Simulation summary

| crystal | system | theory | remark | result |
|---|---|---|---|---|
| Si substituting for Mo at the asymmetric 60° grain boundary (-9 3 4)/(-5 -1 20) in C11b MoSi2 | lowest arrangement found, 6.63 antisite atoms per nm² | RPBE | not checked against measurements; a lower structure may exist | total segregation energy divided by the number of antisite atoms (from substitutional sites in bulk MoSi<sub>2</sub>, negative if bound) -2.83 eV |
| Mo substituting for Si at the coincidence interface of tetragonal MoSi2(110) with TiN(001) | single antisite per 1.06 nm², domain-matched 6:12 in surface cells, rotated 1.7°, residual strain of 2.7% and -3.8% in the TiN | DFT (r2SCAN) | not checked against measurements; an idealized interface, with no sites tried inside the TiN | solute segregation energy to the energetically preferred site from a substitutional site in bulk MoSi<sub>2</sub> (negative if bound) -4.14 eV |